Simulation summary

## rhombohedral C2 Ta1 V1 (R-3m, #166), (10-10) surface plane, 5.3-Å-thick slab
PET-OMat-S (machine-learned potential) results
γ_surf: 3.0 J/m²

## monoclinic Al2 In2 Se3 Te3 (Pm, #6), two-dimensional (2D) nanosheet, 2-layer slab
PBE+D3(BJ) results
average nearest-neighbor distance: 2.604 angstrom
separation of the outermost nuclei along the surface normal: 16.76 angstrom
avg. interlayer spacing: 9.818 angstrom

## tetragonal Li1 Sc1 (P4/nmm, #129), (100) surface plane, 6.4-Å-thick slab
DFT (PBEsol) results
average nearest-neighbor distance: 3.001 angstrom
slab thickness d between the centres of the outermost atoms: 6.264 angstrom
smallest interatomic separation: 2.915 angstrom

## hexagonal Ga2 Se1 Te1 (P63mc, #186), two-dimensional (2D) nanosheet, 4-layer slab
HSE06@PBE results
remark: doubtful
IP: 4.6 eV

## tetragonal Cl2 Cs1 Li1 (P4/nmm, #129)
DFT (PBE) results
density ρ: 2.983 g/cc
average nearest-neighbor distance: 2.708 angstrom
lattice parameter a: 4.939 angstrom
cell parameter along the c axis: 9.621 angstrom
average nearest-neighbor distance for chlorine atoms: 2.480 angstrom

## trigonal Fe1 Te2 Zn1 (P-3m1, #164), (11-20) surface plane, 10.4-Å-thick slab
DFT (PBE) results
remark: doubtful
average DOS within approximately ±0.2 eV of the Fermi level: 0.616 states/eV per atom

## NaAlSi2O6 jadeite
DFT (PBE) results
average nearest-neighbor distance around Al (CN = 6): 1.954 angstrom

## elpasolite Cs2LiYCl6, Rb_Cs center, 1/8 substitution
DFT (LDA) results
ΔE_sub: 0.4 eV

## orthorhombic Hg1 Mn2 S3 (Imm2, #44)
DFT (PBE) results
maximum site-projected spin moment: 4.222 Bohr magnetons

## Al5InN6 (P2/m)
PBE0@PBE results
computed maximum bandgap in the neighbourhood of the Fermi energy: 5.469 eV
computed HOMO-LUMO gap: 5.469 eV

## 4H-Cu (P63/mmc), (0001) surface, 14.5 Å film
MS2 results
remark: doubtful: it includes the strain energy of another functional's geometry
γ_surf: 1.7 J/m²
measured: Cu (Fm-3m): mean surface energy 1.65 J/m² (solid-vapor)

## trigonal As1 Br1 Cr1 Li1 (P3m1, #156)
PBE+U results
remark: doubtful: the moment doesn't fit the electron count, so bands are partly filled on this k-mesh
maximum site-projected spin moment: 3.622 Bohr magnetons

## orthorhombic Mo2 P4 Ta1 W1 (Pmm2, #25), at a (001) biaxial strain of -0.8%, indices referred to the ordered structure's axes
r2SCAN+rVV10 results
average DOS within approximately ±0.4 eV of the Fermi level: 0.352 states/eV per atom

## B3 ZnO
HSE06@PBE results
computed energy gap: 2.4 eV
measured: band gap 3.27 eV (zinc blende)

## monoclinic Cu1 Ga1 S1 Se1 (Cc, #9), (010) surface plane, 11.5-Å-thick slab
DFT (PBE) results
remark: doubtful: it includes the strain energy of another functional's geometry
γ_surf: 0.3 J/m²

## monoclinic B8 Cr1 W1 (C2/m, #12), neutral V_B center (site 3 of 4), 30-atom cell, chemical potentials of the pure elements
PET-MAD-S 1.6 (machine-learned potential) results
E_f: 2.1 eV

## tetragonal Cd1 S1 (I-4m2, #119), at a (001) biaxial strain of +2%
optB88-vdW results
computed maximum bandgap in the neighbourhood of the Fermi energy: 0.949 eV
computed HOMO-LUMO gap: 0.949 eV
measured: unstrained Cd1 S1 (P63mc): band gap 2.42 eV (bulk)

## monoclinic Mo1 S2 Se2 W1 (Pm, #6)
GLLB-SC results
hole effective mass (harmonic mean over directions): 0.891 m₀

## tetragonal Ge2 O8 Ta1 Y1 (I-4, #82)
DFT (PBEsol) results
computed energy gap: 3.4 eV

## tetragonal Cl12 Cs1 K3 Ta2 (P-4m2, #115)
PET-OMat-S (machine-learned potential) results
volume per atom: 30 Å^3/atom

## Mo1 S4 Ta1, Fe_Mo center in a sheet, x_Fe = 16.7%
DFT (PBE) results
remark: doubtful
average DOS within approximately ±0.4 eV of the Fermi level: 0.343 states/eV per atom

## monoclinic Rh3 Te4 (C2/m, #12), (001) surface plane, 5.9-Å-thick slab
DFT (PBEsol) results
average DOS within approximately ±0.2 eV of the Fermi level: 0.868 states/eV per atom

## orthorhombic N2 O1 Si2 (Cmc21, #36), (010) surface plane, 5.5-Å-thick slab
PBE0@PBE results
IP: 7.7 eV

## orthorhombic Ba2 Bi1 Sb2 (Immm, #71), (001) surface plane, 15.0-Å-thick slab
DFT (PBEsol) results
average DOS within approximately ±0.2 eV of the Fermi level: 0.498 states/eV per atom